DFT results

Formula  System  Method  Remark  ΔE_IS relative to a lone neutral passivated DB and HCl gas [eV]  E(TS) w.r.t. isolated passivated site (q = 0) + gas-phase HCl [eV]  Reaction energy from isolated reactants to isolated products [eV]
O3≡Si• dangling bond near the SiO2/Si0.5Ge0.5(001) interface, with the Si0.5Ge0.5 pseudomorphically strained to Si  3.6 Å into the amorphous SiO2 from interface 2, total charge 0, reaction: Si-H + HCl → Si-Cl + H2  RPBE  one path at one site in one model; not checked against measurements  0.48  1.94  -0.56